According to r²SCAN, a bromine substitutional on antimony in Al8SbAs7 (F-43m) (ordered phase of the alloy) has a Bader charge of the Br atom (defect charge +2) of -0.91 e and a Bader charge of the Br atom (defect charge 0) of -0.89 e.